First-principles data

SnGeSi2O8 (P1) by PBEsol (remark: doubtful) → hole effective mass (harmonic mean over directions) 3.247 m0
willemite-II Si3N4 (I-43d), -1.5% uniaxial strain along [111] by PBEsol (remark: doubtful) → hole effective mass (harmonic mean over directions) 1.253 m0
monoclinic ordered In0.5Al0.5GaS3 (#8), -0.75% uniaxial strain along [010] by PBEsol (remark: doubtful) → hole effective mass (harmonic mean over directions) 1.539 m0
tetragonal PbSi2N4 (#122) by PBE (remark: doubtful) → hole effective mass (harmonic mean over directions) 2.218 m0
Ga4Al2P3As3 (P3m1), +1% uniaxial strain along [11-20], other dimensions held by r2SCAN → hole effective mass (harmonic mean over directions) 0.261 m0, energy relative to the unstrained structure 0.949 meV per atom, uniaxial normal stress (compression negative) 1.507 GPa
monoclinic GeSi2N4 (#11), -3% biaxial strain in the (001) plane by GFN1-xTB (tight binding) → hole effective mass (harmonic mean over directions) 2.339 m0, energy relative to the unstrained structure 20.76 meV per atom, mean biaxial stress (tension positive) -9.641 GPa
K2SbNbO6 (Pmm2), -3% biaxial strain in the (100) plane by LDA (remark: doubtful) → hole effective mass (harmonic mean over directions) 1.176 m0
tetragonal sodium lanthanum titanium oxide (NaLaTi2O6) (#123) by PBEsol (remark: doubtful) → hole effective mass (harmonic mean over directions) 1.177 m0